Simulation summary

optB88-vdW//rev-vdW-DF2 predicts that the F-transfer step from adsorbed OC(O)CC(O)CFO to the Cu(111) surface, OC(O)CC(O)CFO* → OC(O)CC(O)CO* + F* (remark: not checked against measurements) has a reaction energy relative to isolated adsorbed species, without coadsorbate interactions of 0.53 eV. optB88-vdW//rev-vdW-DF2 gives the TiSi(210) surface step from Si3H8* + Cl* to SiH3SiH2SiH2* + HCl* (reaction on the Si-terminated slab, bulk cell b < c < a) (remark: not checked against measurements; an adsorbate has partly split) a reaction energy relative to isolated adsorbed species, without coadsorbate interactions of 1.06 eV.